Rh2PtIn (I4/mmm), Cd_{In}, 1 out of 8 / PBEsol / mean density of states in a window of roughly ±0.4 eV centred on EF 1.091 states/eV per atom
NbAl2W12 (I4/m) / PBEsol / elastic stiffness constant C33 435.0 GPa / elastic stiffness constant C44 130.1 GPa / maximum phonon frequency at Γ (simulation cell) 316.0 cm^-1 / E_mix (ref. AlW4 and NbW4, both I4/m) 22.73 meV atom⁻¹ / Hill-averaged Poisson ratio 0.310 / isotropic aggregate VP 5.099 km s⁻¹
Mn4AlC2As (P-6m2) / HSE06 / magnetic moment per atom 1.3 μB per atom
FeNi6Ge (P4/mmm) / r²SCAN / cell length a 3.532 Å / c-axis lattice parameter 7.041 Å